Calculated properties

compound  symmetry  system  method  directional harmonic mean hole mass ⟨1/m<sub>h</sub>*⟩⁻¹ [mₑ]  strain energy [meV atom⁻¹]  applied uniaxial stress (σ > 0 for tension) [GPa]
Rb<sub>2</sub>Se<sub>3</sub>  No. 36  -0.75% strain applied along the [010] axis  vdW-DF-C09  1.246  0.132  -0.180